crystal  case  theory  remark  result
thermal ALD of CuAl2 on Al-terminated θ-CuAl2(001) from Cu(hfac)(cod), then Al(C2H5)3  doses: 10 Pa for 2 s then 100 Pa for 10 s, with 5 s purges, cod: 1,5-cyclooctadiene, hfac: hexafluoroacetylacetonate  a mean-field microkinetic model on rev-vdW-DF2 (worse than guessing on published processes)  this model missed its lab check; the precursor already loosens a ligand as it lands; the model has no sink for the precursor's carbon, so any that stays limits growth; saturation is unsure, as dense layers rebuild the surface; no growth of CuAl2, with solid C favoured; that may be false, as this functional puts deposition too far uphill; the co-reactant alone keeps depositing its own metal  net Al loading per cycle at T = 300 °C 0.00 atoms/nm²; net Cu loading per cycle at T = 300 °C 0.00 atoms/nm²
ABC-type thermal ALD of NiAl (A = Ni(CO)<sub>4</sub>, B = Al(N(CH<sub>3</sub>)<sub>2</sub>)3, C = H<sub>2</sub>) on NiAl(100) with Al termination  doses: 10 Pa for 2 s then 100 Pa for 10 s then 100 Pa for 10 s, with 5 s purges  a mean-field microkinetic model on RPBE//rev-vdW-DF2 (worse than guessing on published processes)  this model missed its lab check; growth from the precursor alone may be false; the model has no sink for the precursor's carbon, so any that stays limits growth; saturation is unsure, as dense layers rebuild the surface; self-limited growth, with solid C favoured  net Al loading per cycle at T = 100 °C 0.38 atoms/nm²; net Ni loading per cycle at T = 100 °C 0.36 atoms/nm²
Ni<sub>2</sub>Al<sub>3</sub> growth by thermal ALD from nickel N,N'-dimethylacetamidinate, Ni(Me-amd)2, and then Al(CH<sub>3</sub>)<sub>3</sub> on aluminum-terminated Ni<sub>2</sub>Al<sub>3</sub>(10-11)  doses: 10 Pa for 2 s then 100 Pa for 10 s, with 5 s purges, Me-amd: N,N'-dimethylacetamidinate  a mean-field microkinetic model on rev-vdW-DF2 (worse than guessing on published processes)  this model missed its lab check; growth from the precursor alone may be false; the precursor already loosens a ligand as it lands; the model has no sink for the precursor's carbon, so any that stays limits growth; saturation is unsure, as dense layers rebuild the surface; by-products leave only because the model's crowding weakens their binding; unlimited, CVD-like growth from an endless supply of gas, off the film's composition, with solid C favoured; not yet steady  net Al loading per cycle at T = 100 °C 0.00 atoms/nm²; net Ni loading per cycle at T = 100 °C 0.93 atoms/nm²
thermal ALD of Al3Ta on Al-terminated Al3Ta(110) from TaBr5, then Al(CH3)3  doses: 10 Pa for 2 s then 100 Pa for 10 s, with 5 s purges  a mean-field microkinetic model on rev-vdW-DF2 (worse than guessing on published processes)  this model missed its lab check; saturation is unsure, as dense layers rebuild the surface; by-products leave only because the model's crowding weakens their binding; the cycles deposit an excess of the co-reactant's metal, with solid C favoured; the co-reactant alone keeps depositing its own metal; not yet steady  net Al loading per cycle at T = 400 °C 3.5 atoms/nm²
thermal ALD of RhAl on Al/Rh-terminated RhAl(110) from [RhCl(CO)2]2, then Al(C2H5)3  doses: 10 Pa for 2 s then 100 Pa for 10 s, with 5 s purges  a mean-field microkinetic model on rev-vdW-DF2 (worse than guessing on published processes)  this model missed its lab check; growth from the precursor alone may be false; the model has no sink for the precursor's carbon, so any that stays limits growth; self-limited growth, with solid Al2O3 favoured  net Al loading per cycle at T = 100 °C 1.1 atoms/nm²; net Rh loading per cycle at T = 100 °C 1.1 atoms/nm²
thermal ALD of Al3Ti on Al-terminated Al3Ti(110) from TiCpCl3, then Al(C2H5)3  doses: 10 Pa for 2 s then 100 Pa for 10 s, with 5 s purges  a mean-field microkinetic model on RPBE//rev-vdW-DF2 (worse than guessing on published processes)  this model missed its lab check; the model has no sink for the precursor's carbon, so any that stays limits growth; no growth of Al3Ti; that may be false, as this functional puts deposition too far uphill  net Al loading per cycle at T = 200 °C 0.00 atoms/nm²; net Ti loading per cycle at T = 200 °C 0.00 atoms/nm²
thermal ALD of RuAl on Al-terminated RuAl(100) from Ru(EtCp)2, then Al(CH3)3  doses: 10 Pa for 2 s then 100 Pa for 10 s, with 5 s purges  a mean-field microkinetic model on rev-vdW-DF2 (worse than guessing on published processes)  this model missed its lab check; depends on steps whose barriers are unknown; the model has no sink for the precursor's carbon, so any that stays limits growth; no growth of RuAl, with solid C favoured; that may be false, as this functional puts deposition too far uphill  net Al loading per cycle at T = 200 °C 0.011 atoms/nm²; net Ru loading per cycle at T = 200 °C 0.00 atoms/nm²
Al-terminated D023-ZrAl<sub>3</sub>(110) under thermal ALD of ZrAl<sub>3</sub> with ZrF<sub>4</sub> and Al(CH<sub>3</sub>)<sub>3</sub> pulses in that sequence  doses: 10 Pa for 2 s then 100 Pa for 10 s, with 5 s purges  a mean-field microkinetic model on optB88-vdW//rev-vdW-DF2 (worse than guessing on published processes)  this model missed its lab check; saturation is unsure, as dense layers rebuild the surface; no growth of ZrAl3, with solid ZrC favoured; that may be false, as this functional puts deposition too far uphill  net Al loading per cycle at T = 200 °C 0.00 atoms/nm²; net Zr loading per cycle at T = 200 °C 0.00 atoms/nm²